{"compound": "SrSc4Si5O17(100)", "space_group": "P21/m, #11", "method": "r²SCAN", "surface formation energy [J m-2]": 1.10}
{"compound": "Y5Ru2(311)", "space_group": "C2/c, #15", "method": "r²SCAN", "surface formation energy [J m-2]": 1.15}
{"compound": "Ca2AgZn", "space_group": "P4/mmm", "system": "(102) surface", "method": "r²SCAN+rVV10", "surface formation energy [J m-2]": 0.82}
{"compound": "Pd2Al5", "space_group": "P63/mmc, #194", "method": "r²SCAN", "K0 [GPa]": 114}
{"compound": "Li7O2BrCl2", "space_group": "I4/mmm, #139", "system": "neutral Li-site vacancy, at the Li-rich extreme", "method": "r²SCAN", "energy of formation [eV]": 3.74}
{"compound": "LiNb2S4", "space_group": "P-3m1", "method": "r²SCAN", "mass density [g/cm^3]": 4.29, "E_hull (compound itself excluded from the hull) [meV atom⁻¹]": 29, "cohesive energy (E_coh) [eV/atom]": 5.14, "Fermi-level density of states [per eV per atom]": 0.40}
{"compound": "cubic antiperovskite Na3OBr", "system": "gap: HSE06", "method": "the Bethe-Salpeter equation (on r²SCAN's bands)", "BSE binding energy of the lowest singlet exciton [eV]": 0.574, "splitting between the lowest singlet and the lowest bright exciton [meV]": 0.000, "E(first non-dark singlet) − E(S1) [meV]": 0.000, "total oscillator strength f_tot of the first bright exciton [per nm³]": 1.97, "oscillator strength of the first bright exciton along its strongest polarization direction [per nm³]": 2.0}
{"compound": "Bi2Sn3Te6", "space_group": "R-3m, #166", "method": "r²SCAN+rVV10", "K0 [GPa]": 36}
{"compound": "Tl8Sn8SbP7S32", "space_group": "P1, #1", "method": "an optimally tuned hybrid with spin-orbit coupling", "computed energy gap [eV]": 2.29}
{"compound": "PbTi3O7", "space_group": "P21/m, #11", "method": "the study of doping limits (r²SCAN+rVV10, against HSE06's band edges)", "n-type Fermi-level limit below EC [eV]": 0.44, "VBM-referenced Fermi energy at the hole-doping limit [eV]": 0.72}
{"compound": "HfAu9", "space_group": "C2/m, #12", "method": "r²SCAN", "K0 [GPa]": 156}
{"compound": "Pd7Se4(101)", "space_group": "P21212, #18", "method": "r²SCAN+rVV10", "remark": "perhaps lowered by a distortion", "surface formation energy [J m-2]": 1.14}
{"compound": "RbAg4In8(110)", "space_group": "I4/mmm, #139", "method": "r²SCAN", "E_ads(H) from r2SCAN [eV]": -0.027, "r2SCAN Ead(CO) [eV]": -0.37, "r²SCAN adsorption energy difference ΔE_H − ΔE_CO [eV]": 0.34}
{"compound": "PbTi(BO3)2", "space_group": "R-3, #148", "method": "the study of doping limits (r²SCAN, against HSE06's band edges)", "n-type Fermi-level limit below EC [eV]": 0.66, "VBM-referenced Fermi energy at the hole-doping limit [eV]": 0.96}
{"compound": "Sc2S", "space_group": "R-3m", "method": "r²SCAN+rVV10", "formation energy from the elements [eV/atom]": -1.39}
{"compound": "Ca4(CN2)N2(001)", "space_group": "Pnma, #62", "method": "r²SCAN", "VBM depth below vacuum [eV]": 2.17}
{"compound": "MnSc24Se24S23", "space_group": "P1, #1", "method": "r²SCAN", "mass density [g/cm^3]": 4.04, "E_hull (compound itself excluded from the hull) [meV atom⁻¹]": 124, "cohesive energy (E_coh) [eV/atom]": 4.84}
{"compound": "Sc5Sb4Se(105)", "space_group": "Immm, #71", "method": "r²SCAN", "surface formation energy [J m-2]": 0.53}
{"compound": "half-Heusler ScPdBi", "space_group": "F-43m", "system": "(110) surface", "method": "r²SCAN+rVV10", "surface formation energy [J m-2]": 1.33}
{"compound": "NaCaPt2Ge", "space_group": "C2, #5", "method": "r²SCAN", "mass density [g/cm^3]": 8.53, "E_hull (compound itself excluded from the hull) [meV atom⁻¹]": -17, "cohesive energy (E_coh) [eV/atom]": 4.48, "Fermi-level density of states [per eV per atom]": 0.23}
{"compound": "La16C", "space_group": "P3m1", "method": "r²SCAN+rVV10", "max. atomic moment [μB]": 0.19, "magnetization [T]": 0.00, "magnitude of the spin polarization at the Fermi level [%]": 10, "energy by which FM order is favored over the best competing order [meV per magnetic atom]": 37.3}
{"compound": "AgMg2AlSe4", "space_group": "I-42m", "method": "r²SCAN", "shear modulus [GPa]": 18, "tensile modulus [GPa]": 48}
{"compound": "hcp Ru", "space_group": "P63/mmc, #194", "method": "r²SCAN", "net spin moment [Bohr magnetons per atom]": 0.00}
{"compound": "SrMn2P2", "space_group": "I4/mmm, #139", "method": "r²SCANh", "net spin moment [Bohr magnetons per atom]": 0.00}